compound, symmetry, system, functional, result
CuSn, I4/mmm, -, DFT-LDA, density of states within about 0.2 eV of the Fermi level 0.351 states/eV per atom; mean Fermi velocity 10.32 10⁵ m/s
Au2CuIn, Pmmn, -, r2SCAN-L, density of states within about 0.2 eV of the Fermi level 0.302 states/eV per atom
InNSc2, R-3m, +1% uniaxial strain along [0001], r2SCAN meta-GGA, "density of states within about 0.2 eV of the Fermi level 0.497 states/eV per atom; mean Fermi velocity 4.729 10⁵ m/s; energy relative to the unstrained cell 0.961 meV/atom; uniaxial stress, positive in tension 1.965 GPa"
Sc4Bi2SeS, I-4m2, -, rev-vdW-DF2, density of states within about 0.2 eV of the Fermi level 0.541 states/eV per atom
Co5FePd, R3m, -2.4% uniaxial strain along [11-20], DFT (PBEsol), "density of states within about 0.2 eV of the Fermi level 1.078 states/eV per atom; spin polarisation near the Fermi level -63.75 %; largest spin moment on one atom 2.438 μB; energy relative to the unstrained cell 5.908 meV/atom; uniaxial stress, positive in tension -7.240 GPa"
YRu3B2, P6/mmm, -, MS-B86bl, density of states within about 0.2 eV of the Fermi level 0.643 states/eV per atom
B3GaP2Sb2, Amm2, -, DFT (PBEsol), density of states within about 0.2 eV of the Fermi level 0.161 states/eV per atom
NaAc2OsSe6, Fm-3m, -, r2SCAN meta-GGA, density of states within about 0.2 eV of the Fermi level 0.922 states/eV per atom